Simulation summary

With PBEsol ΔSCF on r2SCAN+rVV10 geometries, we obtain for a surface Hf atom (bonded to 6 O, and to S of the adsorbate; 2.0 Å below the adsorbate-free surface's top heavy atom; one of 2 alike) beside the adsorbed product of the step OH* + EtSH → SEt* + H2O on hydroxylated monoclinic HfO2(-111), with 2.3 terminal OH and 2.3 bridging OH per nm² (coverage 0.76 per nm²) (remark: its lab check passed, but had no case like this; its calibration, in a metal, may not carry over; the product may have lower forms; less sure for a transition metal in a compound) a core-level Hf 4f7/2 binding energy (from the vacuum level of the adsorbate-free surface, calibrated to one measured line) of 20.94 eV.
Calculations on a Hf atom (bonded to 4 O, and to O of the surface) of intact adsorbed Hf(OEt)4 on α-cristobalite SiO2(101) with 4.9 Q³ silanols/nm² (θ = 0.61 nm⁻²) with r2SCAN ΔSCF on r2SCAN+rVV10 geometries (remark: its lab check passed, but had no case like this; its calibration, in a metal, may not carry over; at best metastable, as a reacted form is lower; less sure for a transition metal in a compound) yield a core-level Hf 4f7/2 binding energy (from the vacuum level of the adsorbate-free surface, calibrated to one measured line) of 21.52 eV.